Computed values

r²SCAN predicts that the (110) surface of V4Rh5 in I4/mmm (11.3 Å film) has a surface energy of 2.7 J/m2.

LDA predicts that the HfCrFeAl(110) surface in F-43m (8.6 Å thin film) (remark: doubtful: it includes the strain energy of another functional's geometry) has a surface energy of 2.7 J/m2.

GGA-PBEsol gives the (100) surface of Hf2CrSi2 in P4/mbm (16.0 Å film) a surface energy of 2.6 J/m2.

HSE predicts that the NiSn(10-10) surface in P6/mmm (10.6 Å thin film) (remark: doubtful: it includes the strain energy of another functional's geometry) has a surface energy of 1.2 J/m2.

rev-vdW-DF2 predicts that the Ba2Pb(001) surface in Pnma (5.3 Å thin film) (remark: doubtful: it includes the strain energy of another functional's geometry) has a surface energy of 0.5 J/m2.

Stillinger-Weber (force field) predicts that the (010) surface of Cd2HgTe3 in Cc (6.9 Å film) has a surface energy of 0.5 J/m2.

LDA predicts that the (100) surface of ZnIn2SnSb4 in I-42m (12.8 Å film) (remark: doubtful: it includes the strain energy of another functional's geometry) has a surface energy of 0.8 J/m2.

EAM (force field) predicts that the CoAgCu(100) surface in C2/m (11.9 Å thin film) has a surface energy of 1.6 J/m2.